Simulation summary

According to r²SCAN, Nb2FePt9 in #123 has a states at the Fermi level of 0.27 per eV per atom.
At the r²SCAN level, SrNb5O13 in #57 shows a states at the Fermi level of 0.11 per eV per atom.
According to r²SCAN, LiLa2Ge4Si2 in #65 has a states at the Fermi level of 0.27 per eV per atom.
At the r²SCAN level, C15 PrPt2 shows a states at the Fermi level of 0.26 per eV per atom.
At the r²SCAN level, Co3IrGa4 in I4/mmm shows a states at the Fermi level of 0.28 per eV per atom.
According to r²SCAN, Mg2Zn in #180 has a states at the Fermi level of 0.38 per eV per atom.
At the r²SCAN level, Sr2Ir3AuSn4 in #115 shows a states at the Fermi level of 0.61 per eV per atom.
According to r²SCAN, TaRu3 in #166 has a states at the Fermi level of 1.09 per eV per atom.
At the r²SCAN level, Ag2TeO4 in #70 shows a states at the Fermi level of 0.044 per eV per atom.
According to r²SCAN, Ca3Ag3SiP2 in P-62m has a states at the Fermi level of 0.23 per eV per atom.
At the r²SCAN level, La2Rh5InSi2 in #127 shows a states at the Fermi level of 0.26 per eV per atom.
According to r²SCAN, Ni8GaAs2 in Immm has a states at the Fermi level of 0.48 per eV per atom.
According to r²SCAN, La2Pt8Sb in #38 has a states at the Fermi level of 0.48 per eV per atom.
According to r²SCAN, Ni2IrSi in #123 has a states at the Fermi level of 0.42 per eV per atom.
According to r²SCAN, SrMg2AuGa in I4mm has a states at the Fermi level of 0.62 per eV per atom.
According to r²SCAN, V2WCr6 in #148 has a states at the Fermi level of 0.75 per eV per atom.
According to r²SCAN, Fe3RhPd2 in #65 has a states at the Fermi level of 0.77 per eV per atom.
At the r²SCAN level, TiPtZn in #164 shows a states at the Fermi level of 0.30 per eV per atom.
According to r²SCAN, Fe2C in #162 has a states at the Fermi level of 0.57 per eV per atom.
At the r²SCAN level, Sr2Pd6SiB in R-3m shows a states at the Fermi level of 0.37 per eV per atom.
According to r²SCAN, ScMnFeC2 in #119 has a states at the Fermi level of 0.33 per eV per atom.
According to r²SCAN, TaNb6Ru in #139 has a states at the Fermi level of 0.80 per eV per atom.
According to r²SCAN, La4Pd12Ga in Im-3m has a states at the Fermi level of 0.24 per eV per atom.
At the r²SCAN level, YHfPt in #129 shows a states at the Fermi level of 0.95 per eV per atom.